Computed values

single Co adatom on Ta(110) with Ge in a quarter of its top layer
functional: RPBE
remark: the same calculation in r2SCAN+rVV10 missed its lab check on metal adatoms; a lower site may have been missed; the adatom is metastable, as it's lower once it enters or rearranges the surface; the clean slab's structure differs between functionals; the added element's arrangement is assumed
adsorption energy from the free atom (negative if bound): -4.268 eV

isolated W adatom on Cu(110) under 3% biaxial compressive strain
functional: RPBE
remark: the same calculation in r2SCAN+rVV10 missed its lab check on metal adatoms; the adatom is metastable, as it's lower once it enters or rearranges the surface; the adatom is partly embedded, or the surface buckles under it
adsorption energy from the free atom (negative if bound): -4.028 eV

single Bi adatom supported on a MoSe₂ monolayer sheet
functional: HSE06+D3(BJ)//r2SCAN+rVV10
remark: the same calculation in r2SCAN+rVV10 missed its lab check on metal adatoms
adsorption energy from the free atom (negative if bound): -0.590 eV

one Na atom adsorbed on Si(111) with each topmost Si atom capped by a single Cl
functional: r2SCAN+rVV10
remark: this method missed its lab check on metal adatoms; may depend on the cell and k-mesh
adsorption energy from the free atom (negative if bound): -2.014 eV

iron adatom on iridium (111)
functional: r2SCAN+rVV10
remark: this method missed its lab check on metal adatoms
adsorption energy from the free atom (negative if bound): -4.515 eV